Ra$_{2}$GdNpO$_{6}$ in Fm-3m by r²SCAN -> net spin moment 0.00 μB per atom
NaCd$_{2}$CrF$_{8}$ in Cmmm by r2SCAN+U -> E above hull 32 meV per atom, calculated density 4.50 g/cc
Ba$_{2}$Sr in Cm by r²SCAN -> Ba-5d N(E$_{F}$) per eV per Ba atom 0.38, Sr-4d N(E$_{F}$) per eV per Sr atom 0.25
Zr6TiGa2 in P-62m by r²SCAN -> computed band gap 0.00 eV
Rb2PbO2 in P-1 by r2SCAN+rVV10 -> volume per atom 24.4 Å^3/atom
ZnAl$_{4}$As$_{4}$Se in R3m by r²SCAN -> B/G 1.76, speed of longitudinal sound waves 5.67 km/s, shear wave velocity 3.22 km/s, average sound speed v$_{avg}$ 3.58 km/s, Debye temperature θ$_{D}$ 376 K, amorphous limit of the lattice thermal conductivity 0.84 W m-1 K-1
C$_{12}$H$_{14}$N$_{2}$O$_{4}$S in Pc by r2SCAN+rVV10 -> E$_{form}$ -0.31 eV per atom
Zr3Rh2Cu in P4/mmm by r²SCAN -> bulk resistivity times mean free path along the axis where the product is largest 43.4 ×10⁻¹⁶ Ω m²
La4IrS3 in I4/mmm by r2SCAN+rVV10 -> G 33.3 GPa, modulus of elasticity 86.4 GPa, Poisson's ratio σ 0.30, calculated density 6.74 g/cc, bulk modulus 68.5 GPa, A^U 0.45
NiMn$_{4}$O$_{8}$ in C2/m by r2SCAN+U -> Ni-site V$_{zz}$ 2.39 ×10²¹ V/m², EFG asymmetry parameter η at the Ni site 0.71, Ni quadrupolar coupling constant C$_{Q}$ (absolute value) 9.34 MHz, highest pure quadrupole resonance frequency of nickel 5.05 MHz
Ca$_{2}$PoF$_{2}$ in I4/mmm by r²SCAN -> Ca-site V$_{zz}$ 1.18 ×10²¹ V/m², EFG asymmetry parameter η at the Ca site 0.00, Ca quadrupolar coupling constant C$_{Q}$ (absolute value) 1.16 MHz, highest pure quadrupole resonance frequency of calcium 0.250 MHz, Po-site V$_{zz}$ 1.99 ×10²¹ V/m², EFG asymmetry parameter η at the Po site 0.00
Ca$_{2}$Ir$_{4}$GeSi$_{3}$ in P-4m2 by r²SCAN -> L* 79, redness (a*) 2, CIE 1976 b* coordinate 6, CIELAB chroma C* 6
PbB$_{2}$O$_{3}$F$_{2}$ in P31m by r²SCAN -> valence-band separation E$_{v1}$ − E$_{v2}$ 0.31 eV
Cs$_{3}$RbTe$_{2}$O$_{8}$ in P-3m1 by r²SCAN -> Rb-site V$_{zz}$ -3.24 ×10²¹ V/m², EFG asymmetry parameter η at the Rb site 0.00, Rb quadrupolar coupling constant C$_{Q}$ (absolute value) 10.5 MHz, highest pure quadrupole resonance frequency of rubidium 5.23 MHz, Te-site V$_{zz}$ -3.53 ×10²¹ V/m², EFG asymmetry parameter η at the Te site 0.00
V4MoMn5 in P4/mmm by r²SCAN -> V-3d N(E$_{F}$) per eV per V atom 0.61, Mo-4d N(E$_{F}$) per eV per Mo atom 1.20, Mn-3d N(E$_{F}$) per eV per Mn atom 0.43
In$_{5}$Ga$_{2}$Sn$_{2}$ in C2/m by r²SCAN -> G 8.4 GPa, modulus of elasticity 23.4 GPa, Poisson's ratio σ 0.40, calculated density 6.72 g/cc, bulk modulus 35.0 GPa, A^U 4.0
Sc$_{2}$Mn$_{12}$Si$_{7}$ in P-6 by r²SCAN -> avg. Bader charge (Sc) 1.59 e, avg. Bader charge (Mn) 0.30 e, avg. Bader charge (Si) -0.97 e
Hf$_{2}$SnC MAX phase by r²SCAN -> mean atoms-in-molecules (AIM) basin volume for Hf 13.8 Å³, mean atoms-in-molecules (AIM) basin volume for Sn 27.4 Å³, mean atoms-in-molecules (AIM) basin volume for C 14.3 Å³
AuRhSe$_{4}$ in P2/m by r²SCAN -> mean atoms-in-molecules (AIM) basin volume for Au 22.5 Å³, mean atoms-in-molecules (AIM) basin volume for Rh 15.7 Å³, mean atoms-in-molecules (AIM) basin volume for Se 23.6 Å³
Zr2Cd in I4/mmm by r²SCAN -> bulk resistivity times mean free path along the axis where the product is largest 17.9 ×10⁻¹⁶ Ω m²
TlNiF$_{6}$ in P-1 by r2SCAN+U -> hole effective mass m$_{h}$* at 5° to the [1−11] axis 1.1 m_0, hole effective mass m$_{h}$* at 22° to the [1−1−1] axis 3.0 m_0, hole effective mass m$_{h}$* at 17° to the [110] axis 4.2 m_0
Mg$_{11}$In$_{13}$ in Cmmm by r²SCAN -> nearest-neighbour In–In distance 3.01 Å, minimum magnesium–indium bond distance d$_{min}$ 3.08 Å, nearest-neighbour Mg–Mg distance 3.14 Å
LaUO2Cl2 in P4mm by r2SCAN+U -> E$_{form}$ -3.26 eV per atom
Eu$_{2}$Si$_{5}$N$_{8}$ in Pmn2$_{1}$ by r²SCAN -> N 2p PDOS per atom integrated over occupied states 4.5, centroid of the occupied N 2p PDOS (E$_{VBM}$ = 0) -5.94 eV
ScNiPtSn in F-43m by r²SCAN -> E$_{form}$ -0.73 eV per atom
Au$_{2}$GaBr$_{6}$ in C2/c by r2SCAN+rVV10 -> Au-5d N(E$_{F}$) per eV per Au atom 0.37, Ga-4s N(E$_{F}$) per eV per Ga atom 0.002, Ga-4p N(E$_{F}$) per eV per Ga atom 0.007, Br-4p N(E$_{F}$) per eV per Br atom 0.19
Th$_{3}$Pd$_{4}$ in R-3 by r²SCAN -> unscreened intraband plasma energy 2.56 eV, lowest bare plasma energy over all polarisations 2.29 eV, energy of the lowest-lying plasmon 12.45 eV, localized surface plasmon resonance quality factor −ε$_{1}$/ε$_{2}$ at 633 nm 0.12, opaque-surface solar absorptance α$_{sol}$ 42 %, light transmittance τ$_{v}$ of a 10 nm layer 30 %
SrGa$_{4}$O$_{7}$ in Pmn2$_{1}$ by r²SCAN -> hole eff. mass (c direction) 2.1 m_0, hole mass along the a-axis 21 m_0
Mg$_{2}$ScSbO$_{6}$ in R3 by r²SCAN -> linear pressure coefficient of E$_{g}$ 42.0 meV/GPa, computed volume deformation potential of the band gap a$_{V}$ -7.22 eV, computed slope of the minimum direct gap vs. ln(V/V$_{0}$) -6.87 eV, bulk modulus 172 GPa
CrAmI6 in C2/m by r2SCAN+U+rVV10 -> spontaneous magnetization 0.32 T, spin polarization at the Fermi level 100 %
SrInP in P4/nmm by HSE -> computed band-gap energy (incl. SOC) 0.00 eV
Zr2Co21B6 in Fm-3m by r²SCAN -> E$_{form}$ -0.20 eV per atom